First-principles data

Calculations on FePt5 (space group Amm2) with DFT-r2SCAN yield a Fe magnetic moment of 3.49 μB.

Calculations on TiRh2Sn2 (space group Pmmn) with DFT-r2SCAN yield a Ti magnetic moment of 0.05 μB.